wurtzite CdS in P63mc, (11-20) surface, 10.5 Å film by PBE -> surface energy σ 0.3 J/m2
alpha-Ga2O3(0001) slab, film thickness 6.8 Å by PBE -> surface energy σ 0.8 J/m2
TaSiC2(11-20) slab in R3m, no. 160, film thickness 8.0 Å by PBEsol -> surface energy σ 2.1 J/m2
Ba3SrBi2 in Immm, (100) surface, 10.6 Å film by vdW-DF-cx (remark: doubtful: it includes the strain energy of another functional's geometry) -> surface energy σ 0.5 J/m2
ordered Ga0.6Al0.4Sb(100) slab in Imm2, no. 44, film thickness 6.5 Å by r²SCAN -> surface energy σ 0.6 J/m2
RuNiAl2 in P4/mmm, (110) surface, 6.3 Å film by PET-OMat-S (machine-learned potential) -> surface energy σ 1.9 J/m2
HfMoP2 in Imm2, (010) surface, 3.4 Å film by PBEsol (remark: doubtful: it includes the strain energy of another functional's geometry) -> surface energy σ 2.2 J/m2
Zr2N(001) slab in P4_2/mnm, no. 136, film thickness 4.9 Å by PBEsol -> surface energy σ 2.4 J/m2
BaNi2As2 in C2/m, (001) surface, 11.9 Å film by MACE-MPA-0 (machine-learned potential) -> surface energy σ 0.6 J/m2
AgCu in R-3m, (11-20) surface, 6.9 Å film by PBEsol -> surface energy σ 1.3 J/m2
TiMoRe2 in Fm-3m, (110) surface, 8.8 Å film by r2SCAN+SOC (remark: doubtful: it includes the strain energy of another functional's geometry) -> surface energy σ 3.3 J/m2
TiWO4(100) slab in P-42_1m, no. 113, film thickness 9.6 Å by PBEsol (remark: doubtful: it includes the strain energy of another functional's geometry) -> surface energy σ 1.0 J/m2
rock-salt InP(001) slab in Fm-3m, no. 225, film thickness 13.7 Å by MACE-MPA-0 (machine-learned potential) -> surface energy σ 0.3 J/m2 [experiment: InP (F-43m): surface energy = 0.86 J/m² ((110) face, fracture surface energy)]
MgTe3(100) slab in P-42_1m, no. 113, film thickness 15.5 Å by PET-OMat-S (machine-learned potential) (remark: doubtful: the cells may differ in a second way, such as a distortion that only some of them made, so their differences needn't come from the stated change) -> surface energy σ -0.2 J/m2
ordered Hf0.5Ti0.5SiC2(11-20) slab in P3m1, no. 156, film thickness 4.9 Å by PBE -> surface energy σ 1.7 J/m2
Mn3Ir(0001) slab in P6_3/mmc, no. 194, film thickness 8.1 Å by PBE (remark: doubtful) -> surface energy σ 2.7 J/m2
KAg2AsO4(100) slab in I-42m, no. 121, film thickness 14.7 Å by PBE+D3 (remark: doubtful: it includes the strain energy of another functional's geometry) -> surface energy σ 0.5 J/m2
ferroelectric LiTaO3(11-20) slab in R3c, no. 161, film thickness 7.7 Å by PBEsol -> surface energy σ 1.5 J/m2
wurtzite AlN(10-10) slab in P6_3mc, no. 186, film thickness 5.4 Å by MEAM (force field) -> surface energy σ 1.6 J/m2
ordered Cd0.2Zn0.8S0.2Se0.8(100) slab in Imm2, no. 44, film thickness 6.1 Å by PBE -> surface energy σ 0.3 J/m2
RbAuO2 in Cmcm, (100) surface, 7.1 Å film by PBE (remark: doubtful: it includes the strain energy of another functional's geometry) -> surface energy σ 0.2 J/m2
rock-salt LaSb in Fm-3m, (001) surface, 13.1 Å film by PBEsol -> surface energy σ 0.6 J/m2
α-Gd(0001) slab, film thickness 8.7 Å by PBE -> surface energy σ 0.9 J/m2
delta1-MoN(11-20) slab, film thickness 8.6 Å by PET-OMat-S (machine-learned potential) -> surface energy σ 1.7 J/m2